First-principles data

At the PBEsol level, IrCoGeO6 (P-31m) shows a volume of 9.4 Å³ per atom. According to r2SCAN, GaAl4As2Sb3 (Cm) has a volume of 26.6 Å³ per atom. According to r2SCAN, ordered ZnSn0.5Ge0.5O3 (R3) has a volume of 10.4 Å³ per atom. According to r2SCAN, Ca2HfBiO6 (C2/m) has a volume of 13.8 Å³ per atom. At the PBEsol level, PtFe5 (P-1) shows a volume of 12.0 Å³ per atom. According to MACE-MPA-0 (machine-learned potential), Co4Ag4CuRu3 (Cm) has a volume of 14.3 Å³ per atom. According to HSE06, Be4CdTe5 (I-4m2) has a volume of 24.6 Å³ per atom. According to PET-OMat-S+D3(BJ) (machine-learned potential), CaThBr6 (Pmma) has a volume of 28.8 Å³ per atom.